Computed values

B2NP (space group Pmc2_1) by DFT-HSE06 -> theoretical minimum vertical band gap 1.885 eV, directional harmonic mean hole mass ⟨1/mh*⟩⁻¹ 0.327 m₀
Ba2Cd3Ge4Zn (space group C222), on the lattice of Ba2MgCd3Ge4 by DFT-r2SCAN -> nearest-neighbor distance averaged over all atoms 2.866 Å, mean bond length between the Zn site and its 4 nearest neighbours 2.721 Å